We ran r²SCAN+rVV10 on the reaction Si2H6(g) → Si2H5* + H* (dissociative adsorption) at the two atoms of one dimer (bare Si and bare Si) on clean Si(001)-2×1, strained by +3.0% in its plane (2.51 nm² cell) and found that its bond distance of the new Si-Si bond in the product state is 2.34 Å and its H-Si bond length of the newly formed bond in the product is 1.49 Å.
We ran r²SCAN+rVV10 on the reaction SiCl2(g) + Cl* → SiCl3* (insertion in a surface bond) at a surface Si atom on Cl-terminated Si(001)-(2×1) with one subsurface C atom directly below the reaction site (2.36 nm² cell) and found that its bond distance of the new Si-Si bond in the product state is 2.38 Å and its Si-Cl bond length of the newly formed bond in the product is 2.02 Å.
We ran r²SCAN+rVV10 on the reaction SiH2(g) + H* → SiH3* (insertion in a surface bond) at a surface Si atom on Si0.5Ge0.5(001)-2×1 with H surface coverage, in-plane lattice constant fixed to that of Si (ε = −2.0%) (2.36 nm² cell) (remark: one random arrangement of the alloy) and found that its bond distance of the new Si-Si bond in the product state is 2.33 Å and its Si-H bond length of the newly formed bond in the product is 1.49 Å.
We ran r²SCAN+rVV10 on the reaction SiHCl3(g) → SiHCl2* + Cl* (dissociative adsorption) at the two atoms of one dimer (bare Si and bare Si) on otherwise H-covered Si(001)-2×1, with one Sn atom just under the site (2.36 nm² cell) and found that its bond distance of the new Si-Si bond in the product state is 2.33 Å and its Cl-Si bond length of the newly formed bond in the product is 2.08 Å.